Calculated properties

titanium dioxide (TiO2) (space group No. 141), anatase-type lattice, resolved shear along [010] on the (001) plane, with the other five stress components relaxed
functional: RPBE
true shear stress (at 1.4% shear strain): 0.68 GPa
true shear stress (at 3.5% shear strain): 1.67 GPa
true shear stress (at 7% shear strain): 3.12 GPa
true shear stress (at 10.5% shear strain): 4.08 GPa
true shear stress (at 14% shear strain): 4.60 GPa
true shear stress (at 17.5% shear strain): 4.93 GPa

Ge (space group Fd-3m), ordered alloy with Ti on 1 of 16 Ge sites, neutral Ge15Ti cell of symmetry F-43m, in shear on (111) along [11-2], other stresses relaxed
functional: DFT-PBEsol
true shear stress (at 1.4% shear strain): 0.39 GPa
true shear stress (at 3.5% shear strain): 0.94 GPa
true shear stress (at 7% shear strain): 1.80 GPa
true shear stress (at 8.8% shear strain): 2.18 GPa
true shear stress (at 10.5% shear strain): 2.51 GPa
true shear stress (at 11.4% shear strain): 2.62 GPa

tungsten carbide (WC) (space group No. 187), WC structure, sheared on the (11-20) plane in the [0001] direction, all other stresses zero
functional: DFT-PBEsol
true shear stress (at 1.4% shear strain): 4.49 GPa
true shear stress (at 3.5% shear strain): 11.1 GPa
true shear stress (at 7% shear strain): 21.5 GPa
true shear stress (at 10.5% shear strain): 30.6 GPa
true shear stress (at 14% shear strain): 37.3 GPa
true shear stress (at 17.5% shear strain): 41.1 GPa

molybdenum disulfide (MoS2) (space group No. 194), 2H, relaxed (pure) shear in the (0001)[1-100] system
functional: optB88-vdW
true shear stress (at 1.4% shear strain): 0.18 GPa
true shear stress (at 2.4% shear strain): 0.31 GPa
true shear stress (at 3% shear strain): 0.36 GPa
true shear stress (at 3.5% shear strain): 0.40 GPa
true shear stress (at 4.4% shear strain): 0.46 GPa
true shear stress (at 5.2% shear strain): 0.48 GPa

MgAl2O4 (space group Fd-3m), spinel structure, in shear on (111) along [11-2], other stresses relaxed
functional: DFT-PBEsol
remark: past the first instability in r2SCAN
true shear stress (at 35% shear strain): 14.5 GPa
true shear stress (at 38.5% shear strain): 16.9 GPa
true shear stress (at 42% shear strain): 19.4 GPa
true shear stress (at 45.5% shear strain): 21.6 GPa
true shear stress (at 49% shear strain): 23.0 GPa
true shear stress (at 50.7% shear strain): 23.0 GPa

cobalt aluminide (CoAl) (space group No. 221), (110)[1-11] shear loading, all other σij = 0
functional: DFT-PBEsol
true shear stress (at 1.4% shear strain): 1.38 GPa
true shear stress (at 3.5% shear strain): 3.31 GPa
true shear stress (at 7% shear strain): 6.10 GPa
true shear stress (at 10.5% shear strain): 8.56 GPa
true shear stress (at 14% shear strain): 10.6 GPa
true shear stress (at 17.5% shear strain): 12.0 GPa

Ni2Al3 (space group P-3m1), D513 structure, in shear on (11-20) along [0001], other stresses relaxed
functional: DFT-r2SCAN
remark: the indices depend on the axes' setting, which may be turned 180° about c from the usual one
true shear stress (at 1.4% shear strain): 1.45 GPa
true shear stress (at 3.5% shear strain): 3.56 GPa
true shear stress (at 7% shear strain): 6.87 GPa
true shear stress (at 10.5% shear strain): 9.87 GPa
true shear stress (at 14% shear strain): 12.3 GPa
true shear stress (at 17.5% shear strain): 14.0 GPa

indium phosphide (InP) (space group No. 216), ordered alloy with antimony at a site fraction x = 1/8 on the phosphorus sublattice, neutral In8P7Sb supercell, space group F-43m, (111)[11-2] shear, all other stress components relaxed
functional: DFT-r2SCAN
true shear stress (at 21% shear strain): 3.49 GPa
true shear stress (at 24.5% shear strain): 3.76 GPa
true shear stress (at 28% shear strain): 3.95 GPa
true shear stress (at 29.8% shear strain): 3.99 GPa
true shear stress (at 31.5% shear strain): 3.99 GPa
true shear stress (at 33.2% shear strain): 3.89 GPa

titanium disilicide (TiSi2) (space group No. 63), C49 structure, axes a < c < b, shear on (001) along [100], all other stresses relaxed
functional: DFT-r2SCAN
true shear stress (at 1.4% shear strain): 1.98 GPa
true shear stress (at 3.5% shear strain): 4.89 GPa
true shear stress (at 7% shear strain): 9.43 GPa
true shear stress (at 10.5% shear strain): 13.4 GPa
true shear stress (at 14% shear strain): 16.5 GPa

yttrium oxide (Y2O3) (space group No. 206), bixbyite structure, shear on (011) along [100], other stress components relaxed
functional: DFT-PBEsol
true shear stress (at 1.4% shear strain): 1.02 GPa
true shear stress (at 3.5% shear strain): 2.55 GPa
true shear stress (at 7% shear strain): 5.05 GPa
true shear stress (at 10.5% shear strain): 7.47 GPa
true shear stress (at 14% shear strain): 9.74 GPa
true shear stress (at 17.5% shear strain): 11.8 GPa

niobium disilicide (NbSi2) (space group No. 180), C40, [0001](11-20) shear, all other σij = 0
functional: DFT-PBEsol
remark: past the first instability in r2SCAN
true shear stress (at 21% shear strain): 22.4 GPa
true shear stress (at 21.9% shear strain): 21.6 GPa
true shear stress (at 22.8% shear strain): 11.4 GPa
true shear stress (at 24.5% shear strain): 8.66 GPa

palladium silicide (Pd2Si) (space group No. 189), Fe2P structure, sheared on the (01-10) plane in the [0001] direction, all other stresses zero
functional: DFT-PBEsol
remark: past the first instability in r2SCAN
true shear stress (at 10.5% shear strain): 10.4 GPa
true shear stress (at 14% shear strain): 12.9 GPa
true shear stress (at 15.8% shear strain): 13.5 GPa
true shear stress (at 17.5% shear strain): 13.0 GPa

osmium (Os) (space group No. 194), (0001)[1-100] shear loading, all other σij = 0
functional: RPBE
true shear stress (at 1.4% shear strain): 3.49 GPa
true shear stress (at 3.5% shear strain): 8.60 GPa
true shear stress (at 7% shear strain): 16.2 GPa
true shear stress (at 8.8% shear strain): 19.2 GPa
true shear stress (at 10.5% shear strain): 21.4 GPa
true shear stress (at 12.2% shear strain): 22.1 GPa

magnesium fluoride (MgF2) (space group No. 136), rutile-type, (110)[001] shear, all other stress components relaxed
functional: DFT-r2SCAN
true shear stress (at 21% shear strain): 10.4 GPa
true shear stress (at 24.5% shear strain): 11.0 GPa
true shear stress (at 28% shear strain): 10.6 GPa

Si2N2O (space group Cmc21), sinoite structure, axes c < b < a, in shear on (001) along [010], other stresses relaxed
functional: RPBE
true shear stress (at 21% shear strain): 21.2 GPa
true shear stress (at 21.9% shear strain): 21.4 GPa
true shear stress (at 22.8% shear strain): 21.3 GPa
true shear stress (at 23.6% shear strain): 20.8 GPa
true shear stress (at 24.5% shear strain): 5.83 GPa

titanium nitride (TiN) (space group No. 225), (111)[11-2] shear loading, all other σij = 0
functional: RPBE
remark: past the first instability in r2SCAN
true shear stress (at 17.5% shear strain): 29.7 GPa
true shear stress (at 21% shear strain): 33.7 GPa
true shear stress (at 24.5% shear strain): 36.7 GPa
true shear stress (at 28% shear strain): 38.7 GPa
true shear stress (at 31.5% shear strain): 40.3 GPa
true shear stress (at 35% shear strain): 41.6 GPa

zirconium nitride (ZrN) (space group No. 225), (111)[1-10] shear loading, all other σij = 0
functional: DFT-PBEsol
true shear stress (at 1.4% shear strain): 2.48 GPa
true shear stress (at 3.5% shear strain): 6.19 GPa
true shear stress (at 7% shear strain): 12.4 GPa
true shear stress (at 10.5% shear strain): 18.3 GPa
true shear stress (at 14% shear strain): 23.3 GPa
true shear stress (at 17.5% shear strain): 27.2 GPa

strontium fluoride (SrF2) (space group No. 225), fluorite structure, (001)[100] shear, other stress components relaxed
functional: DFT-PBEsol
true shear stress (at 21% shear strain): 6.49 GPa
true shear stress (at 24.5% shear strain): 7.43 GPa

GaSb (space group F-43m), in shear on (110) along [001], other stresses relaxed
functional: RPBE
true shear stress (at 1.4% shear strain): 0.48 GPa
true shear stress (at 3.5% shear strain): 1.22 GPa
true shear stress (at 7% shear strain): 2.39 GPa
true shear stress (at 10.5% shear strain): 3.49 GPa
true shear stress (at 14% shear strain): 4.48 GPa
true shear stress (at 17.5% shear strain): 5.42 GPa

AlN (space group F-43m), in shear on (111) along [-1-12], other stresses relaxed
functional: DFT-r2SCAN
true shear stress (at 1.4% shear strain): 1.35 GPa
true shear stress (at 3.5% shear strain): 3.57 GPa
true shear stress (at 7% shear strain): 7.69 GPa
true shear stress (at 10.5% shear strain): 12.3 GPa
true shear stress (at 14% shear strain): 17.2 GPa
true shear stress (at 17.5% shear strain): 22.2 GPa

NiAl (space group Pm-3m), in shear on (001) along [100], other stresses relaxed
functional: DFT-r2SCAN
remark: past the first instability in r2SCAN
true shear stress (at 19.2% shear strain): 20.9 GPa
true shear stress (at 21% shear strain): 21.5 GPa
true shear stress (at 22.3% shear strain): 21.6 GPa
true shear stress (at 24.5% shear strain): 21.2 GPa
true shear stress (at 28% shear strain): 20.6 GPa

Ag3Sn (space group No. 59), Strukturbericht D0_a, b < c < a setting, shearing along [001] on (010), other stresses held at zero
functional: RPBE
true shear stress (at 1.4% shear strain): 0.34 GPa
true shear stress (at 3.5% shear strain): 0.81 GPa
true shear stress (at 7% shear strain): 1.41 GPa
true shear stress (at 8.8% shear strain): 1.60 GPa
true shear stress (at 9.6% shear strain): 1.66 GPa
true shear stress (at 10.5% shear strain): 1.68 GPa

boron nitride (BN) (space group No. 186), wurtzite, (10-10)[-12-10] shear, all other stress components relaxed
functional: DFT-PBEsol
true shear stress (at 1.4% shear strain): 5.67 GPa
true shear stress (at 3.5% shear strain): 14.1 GPa
true shear stress (at 7% shear strain): 27.7 GPa
true shear stress (at 10.5% shear strain): 40.5 GPa
true shear stress (at 14% shear strain): 51.9 GPa
true shear stress (at 17.5% shear strain): 61.6 GPa

cobalt (Co) (space group No. 194), (0001)[2-1-10] shear loading, all other σij = 0
functional: RPBE
remark: past the first instability in PBEsol
true shear stress (at 12.2% shear strain): 7.80 GPa
true shear stress (at 14% shear strain): 8.04 GPa
true shear stress (at 15.8% shear strain): 7.89 GPa
true shear stress (at 17.5% shear strain): 7.34 GPa

trinickel aluminide (Ni3Al) (space group No. 221), AuCu₃-type structure, shear strain on (111) in [1-10], with all other stresses allowed to relax
functional: RPBE
true shear stress (at 14% shear strain): 4.78 GPa
true shear stress (at 14.9% shear strain): 4.71 GPa
true shear stress (at 15.8% shear strain): 4.59 GPa
true shear stress (at 17.5% shear strain): 4.27 GPa

Si3N4 (space group P31c), α-Si3N4-type structure, in shear on (11-20) along [0001], other stresses relaxed
functional: RPBE
remark: the indices depend on the axes' setting, which may be turned 180° about c from the usual one
true shear stress (at 21% shear strain): 24.1 GPa
true shear stress (at 24.5% shear strain): 27.0 GPa
true shear stress (at 28% shear strain): 28.8 GPa
true shear stress (at 29.8% shear strain): 28.5 GPa
true shear stress (at 31.5% shear strain): 16.8 GPa

zirconia (ZrO2) (space group No. 14), monoclinic baddeleyite phase, a < b < c, β = 99°, sheared on the (011) plane in the [100] direction, other stresses relaxed to zero
functional: DFT-r2SCAN
true shear stress (at 1.4% shear strain): 1.34 GPa
true shear stress (at 3.5% shear strain): 3.30 GPa
true shear stress (at 7% shear strain): 6.43 GPa
true shear stress (at 10.5% shear strain): 9.28 GPa
true shear stress (at 12.2% shear strain): 10.5 GPa
true shear stress (at 14% shear strain): 11.6 GPa

sodium chloride (NaCl) (space group No. 225), (110)[1-10] shear loading, all other σij = 0
functional: DFT-r2SCAN
true shear stress (at 1.4% shear strain): 0.33 GPa
true shear stress (at 3.5% shear strain): 0.83 GPa
true shear stress (at 7% shear strain): 1.62 GPa
true shear stress (at 10.5% shear strain): 2.21 GPa
true shear stress (at 14% shear strain): 2.66 GPa

TiAl (space group P4/mmm), L10 structure, in shear on (110) along [1-10], other stresses relaxed
functional: DFT-PBEsol
true shear stress (at 1.4% shear strain): 0.55 GPa
true shear stress (at 3.5% shear strain): 1.30 GPa
true shear stress (at 7% shear strain): 2.60 GPa
true shear stress (at 10.5% shear strain): 3.98 GPa
true shear stress (at 14% shear strain): 5.31 GPa
true shear stress (at 17.5% shear strain): 6.36 GPa

nickel trialuminide (NiAl3) (space group No. 62), cementite structure with lattice parameters c < a < b, shear on the (010) plane in the [100] direction, remaining stresses relaxed to zero
functional: RPBE
true shear stress (at 20.1% shear strain): 9.23 GPa
true shear stress (at 21% shear strain): 9.21 GPa
true shear stress (at 21.9% shear strain): 9.15 GPa
true shear stress (at 22.8% shear strain): 8.89 GPa
true shear stress (at 24.5% shear strain): 7.98 GPa